Computed values

| crystal | symmetry | theory | electronic permittivity by r2SCAN |
|---|---|---|---|
| Al7BN8 | Cm | r2SCAN | 4.34 |
| ZnAlON | Pna2₁ | r2SCAN | 4.18 |